When a neutral Ta vacancy defect in N₃Nb₂Ta in P6̄m2, hexagonal (simulation box of 24 atoms) is calculated with GGA-PBE, the average outward relaxation of the first-neighbor shell around the defect is 0.085 Å and the maximum host-atom displacement is 0.114 Å.

When an ultrathin sheet of BiInSe₃ in R3m, rhombohedral (1-layer-thick film) is calculated with HSE06@PBE (remark: doubtful), the electron affinity is 4.74 eV.

We ran GGA-PBE on AsGa₃PSb in P3m1, trigonal and found that its cell parameter a is 4.120 Å, its c is 10.10 Å, its volumetric mass density is 4.885 g/cm³, its mean nearest-neighbour distance is 2.468 Å and its shortest interatomic distance is 2.393 Å.

When a neutral S vacancy defect in a sheet of WS₂ (tungsten(IV) sulfide) (simulation box of 36 atoms) is calculated with GGA-PBE, the separation of the outermost nuclei along the surface normal is 3.260 Å, the average outward relaxation of the first-neighbor shell around the defect is -0.021 Å and the maximum host-atom displacement is 0.093 Å.

We ran GGA-PBEsol on the (112̄0) surface of AlInNSb in P3m1, trigonal (film 9.7 angstroms in thickness) and found that its mean nearest-neighbour distance is 2.113 Å, its film thickness measured between the outermost atomic centers is 9.138 Å and its shortest interatomic distance is 1.792 Å.

We ran PW91 on As₃Ga₂Sc in Cm, monoclinic and found that its calculated electronic band gap is 0.52 eV.

We ran HSE06 on an ultrathin sheet of AlCuI₄ in C2/m, monoclinic (number of layers: 3) and found that its calculated direct band gap is 1.886 eV.

We ran r²SCAN on a neutral Mo vacancy defect (6-fold site) in B₂Mo₃ in P4/mbm, tetragonal (simulation box of 30 atoms) and found that its density of states within about 0.4 eV of the Fermi energy is 0.466 states/eV per atom.

We ran GGA-PBEsol on a substitutional Pb impurity at the In site (site 2 of 2) in AlGaIn₂O₆ in R3, rhombohedral (1/8 substitution) and found that its cell parameter a is 5.200 Å, its c is 14.13 Å, its average bond length at the dopant site (6 nearest neighbors) is 2.332 Å and its ΔV/V (per-atom volumes) is 1.462 %.

We ran GGA-PBEsol on the (010) surface of NiSi (nickel monosilicide) in Pmmn, orthorhombic (film 11.5 angstroms in thickness) and found that its mean nearest-neighbour distance is 2.310 Å, its film thickness measured between the outermost atomic centers is 9.832 Å and its shortest interatomic distance is 2.258 Å.

When Al₃Ir in P6₃/mmc, hexagonal is calculated with LAK, the density of states within about 0.4 eV of the Fermi energy is 0.188 states/eV per atom.

We ran LDA on the (110) surface of beta-Sn in I41/amd (8.2 Å film) and found that its calculated electronic band gap is 0.00 eV. Experimentally, bulk Sn (I41/amd) has a band gap of 0 eV (a metal, no gap).

When a neutral H vacancy defect (next to 1 F) in FH₄P in P6₃mc, hexagonal (36-atom simulation cell, with respect to the elemental phases) is calculated with GGA-PBEsol, the defect formation energy is 2.04 eV.

When MgSe₈Y₄Zn in F4̄3m, cubic is calculated with GGA-PBE, the volume is 27.8 A^3/atom.

When C₂HfN₄RuTi₄ in C2, monoclinic is calculated with PBE+D3(BJ)-ATM, the volume is 10.0 A^3/atom.

When FeCo2NiPd4 in Pm is calculated with MACE-MPA-0 (machine-learned potential), the enthalpy of formation is 0.03 eV/atom.